Within transition-state theory on ωB97M-V//r2SCAN+rVV10, the reaction [C4H9O3P]H* + Ru(EtCp)2 → [C4H9O3P]Ru(EtCp)* + EtCpH (Ru(EtCp)2 = bis(ethylcyclopentadienyl)ruthenium) at a full inhibitor layer of butylphosphonic acid (bound by BuPO3H2 + OH* → PC4H10O3* + H2O; 3.4 per nm²) on a-SiO2 slab with 4.1 surface OH per nm² (1.45 nm² cell, gas at 10 Pa) (remark: not checked against measurements; an upper limit; from a constrained structure, not a true saddle; one patch of a glass that a learned potential made; the slab has a lower form; with estimated vibrations) is found to have a Arrhenius activation energy of the reaction from the adsorbed state (250 °C) of 3.03 eV, a log10 of the rate constant of the reaction from the adsorbed state in s⁻¹ (250 °C) of -18.1, a log10 of the reverse rate constant in s⁻¹ (250 °C) of -0.2 and a log10 of the reaction probability per collision (250 °C) of -29.1.